compound	space group	theory	calculated band gap E$_g$ [eV]
monoclinic Ni$_2$Ge$_3$	C2/c, monoclinic	mBEEF	0.00
CuAg2PCl6	R3	HSE06+D3	3.02